Calculated properties

At the DD-PBE0 on HSE06 geometries level, B_C-B_C in 3C-SiC (3C polytype, charge +1, spin 1/2, about Cs symmetry, nucleus: C with 4 Si at 1.85 to 1.89 Å, 3.01 Å from the atom with the most spin) (remark: probably depends on the cell's size) shows an isotropic ¹³C hyperfine coupling constant of 4.41 MHz, a dipolar ¹³C hyperfine coupling constant T (A∥ = a_iso + 2T) of 3.67 MHz and a local spin population from Voronoi analysis of 0.035 electrons.

According to r2SCAN, Cu migration by the interstitial mechanism in CoSi2 (Fm-3m) (remark: not checked against measurements) has an energy of the true interstitial relative to the lowest-energy configuration, in which it occupies a host site of 0.38 eV.

According to r2SCAN, an O atom (bonded to 3 In and 1 Zn at 2.03 to 2.19 Å) in amorphous oxide of In and Zn in the atomic ratio 2:1 (no defects, quench #6) (remark: such values missed their lab check; a learned potential made the glass) has a C_Q(¹⁷O) of 1.23 MHz and an EFG asymmetry parameter η of 0.69.

According to rev-vdW-DF2, an ordered monolayer of the carboxylic acid C12H25NO2 (R-COOH → RCOO* + ½ H2, R = 11-aminoundecyl) on (0001) face of bare ruthenium (grafting density 5.29 molecules/nm², 1 per simulation cell) (remark: not checked against measurements) has an energy change per molecule on reaction of the gas with the uncoated surface (negative if energy is released) of -2.22 eV, a grafting energy per unit area from the vapour onto the ungrafted surface (negative = favourable) of -11.7 eV/nm² and a bare-surface work function Φ_0 of 5.35 eV.

According to HSE06 on r2SCAN geometries, a Ga atom (bonded to 4 O; 2.98 Å from the defect) at an O vacancy (charge 0; the missing O was bonded to 2 Ga and 1 Zn; nearest metals Zn at 1.4 Å, Ga at 1.7 Å, Ga at 3.0 Å, Ga at 3.1 Å and Ga at 3.4 Å) in amorphous oxide of Ga and Zn in the atomic ratio 1:1 (remark: such values missed their lab check; a learned potential made the glass; the sign means little, as η is near 1) has a C_Q (e²qQ/h) of ⁷¹Ga of 15.0 MHz.

According to harmonic transition-state theory on r2SCAN+rVV10//rev-vdW-DF2, the reaction AlH3(N(CH3)3)* → AlH3* + N(CH3)3* on Al/Sc-terminated Al3Sc(111) precovered with 2.5 acac per nm² (2.03 nm² cell, acac: acetylacetonate) (remark: the same calculation in rev-vdW-DF2 missed its lab check on clean surfaces' barriers; the barrier may be too high, as the path starts above the reactants' lowest state; may be too fast, as any rise to the separated fragments isn't counted) has a log10 of the probability of reaction per impinging gas molecule at 300 °C, provided the layer does not block it of -9.5.

According to r2SCAN+rVV10, WF6 on alpha-cristobalite SiO2(101) bearing 4.9 surface OCH3 groups per nm² (intact molecule, surface coverage 0.61 nm^-2) (remark: not checked against measurements) has an electronic adsorption energy ΔE_ads, exothermic negative of -0.37 eV.

At the r2SCAN+rVV10 level, HI adsorbed on bare monoclinic ZrO2(-111) (coverage 0.75 per nm², intact) (remark: at best metastable, as a reacted form is lower in r2SCAN+rVV10) shows a net atoms-in-molecules (Bader) charge on the adsorbate of 0.04 e and a vacuum energy level shift on adsorption of -0.22 eV.

At the PBE0-D3(BJ)/SMD//B3LYP-D4 with no outer waters level, the aqueous ligand exchange [Ga(H2O)6]³⁺ + C7H4O3²⁻ → [Ga(C7H4O3)(H2O)4]⁺ + 2 H2O (ligand, in any protonation state: salicylate) (remark: the same calculation in ωB97M-V/SMD missed its lab check; the method's mean absolute error on like measurements is 10.0 log units) shows a binding constant expressed as log10 K at 25 °C of 34.7.

At the LAK on r2SCAN geometries level, a Ga atom (bonded to 5 O; 2.52 Å from the defect) at interstitial H (charge -1; as H on metal; nearest metals Ga at 1.6 Å, Ga at 2.1 Å, Ga at 2.5 Å, Ga at 3.0 Å and Ga at 3.7 Å) in amorphous oxide of Ga and Zn in the atomic ratio 5:1 (remark: such values missed their lab check; a learned potential made the glass; usually not the lowest form at this charge; includes a lasting rearrangement of the glass) shows a C_Q (e²qQ/h) of ⁷¹Ga of -12.5 MHz.

According to HSE06, Na_i in orthorhombic Sb2Se3 (Δμ_i = 0 for all elements, relative to the elemental phases) (remark: a lower state may be missing; not checked against measurements) has a midgap formation energy of -1.09 eV, a defect charge state q (E_F at midgap) of 1 e and a formation energy (charge +1, Fermi level at VBM) of -1.81 eV.

At the r2SCAN molecular dynamics level, the recoil ejection of Al from the surface of OH,H-passivated AlN(10-10) (1 OH per outermost Al, 1 H per outermost N) (Al sitting 3.09 Å below the top atom, 4-fold coordinated to substrate N, one run after a 24.74 eV kick straight out along the normal, lateral cell area 0.93 nm², 0 K) shows a site-projected magnetic moment of the Al (atomic spheres) at 97.39 fs of 0.08 μ_B and a site-projected magnetic moment of the Al (atomic spheres) at 113.34 fs of 0.07 μ_B.

According to r2SCAN+rVV10, the reaction Cl* + H* → HCl(g) (recombinative desorption) at neighbouring atoms of two dimers in one row (Ge-Cl and Ge-H) on otherwise H-covered Ge(001)-2×1, strained by −1.5% in its plane (2.48 nm² cell) (remark: this method missed its lab check on barriers; no saddle was found) has an activation energy of 2.36 eV and an overall reaction barrier, maximum energy rise from any state to a subsequent state, including product desorption of 2.36 eV.

According to r2SCAN, Re on Ta's site in TaN (P-62m) (the lowest of the inequivalent sites) (remark: not checked against measurements; may not be converged with the cell's size) has a defect formation energy of dissolved Re, chemical potentials fixed by bulk Re and bulk Ta of 3.33 eV.

According to PBEsol on r2SCAN geometries, the recoil ejection of SiO from the surface of Si0.5Ge0.5(100)-(2×1) with one H per dimer atom plus 6.5 additional O per nm² (kick along the outward normal to the group SiO as a whole with ligands that it shared with its neighbours, which has 2 Si-Si, 1 Si-Ge and 1 O-Si bonds to the surface and whose Si lies 3.56 Å below the highest atom, 1.22 nm² cell at 0 K) (remark: not checked against measurements) has an unrelaxed binding energy of SiO (cost of removal as a neutral unit, all atoms fixed) of 7.57 eV.

According to binary-encounter-Bethe (BEB) theory on G0W0 levels//ωB97X-D3(BJ), gaseous TiCl(OMe) (name: chloro(methoxo)titanium) (remark: not checked against measurements) has a total electron-impact ionization cross section at 50 eV of 11.8 Å², a total electron-impact ionization cross section at 70 eV of 12.5 Å², a total electron-impact ionization cross section at 100 eV of 12.2 Å², a total electron-impact ionization cross section at 200 eV of 9.85 Å², a total electron-impact ionization cross section at 500 eV of 5.86 Å² and a total electron-impact ionization cross section at 1000 eV of 3.57 Å².